Simulation summary

reaction Cu(acac)2(g) + 2 AlH3(N(CH3)3)(g) → Cu(s) + 2 AlH2(acac)(g) + 2 N(CH3)3(g) + H2(g), acac: acetylacetonate; r2SCAN+rVV10//rev-vdW-DF2 (remark: this method missed its lab check, putting depositions too far uphill); electronic reaction energy: -3.17 eV; reaction free energy with each gas at 1 bar (200 °C): -4.59 eV; reaction free energy with each gas at 1 bar (300 °C): -4.86 eV; reaction free energy with each gas at 1 bar (400 °C): -5.13 eV